{"formula": "Ba2Cu2HfSeS4", "sg": "C2/m", "xc": "HSE06", "remark": "doubtful: it includes the strain energy of another functional's geometry", "ΔE_mix vs. C2/m Ba2Cu2HfS5 and C2/m Ba2Cu2HfSe5 [meV/atom]": 9.232}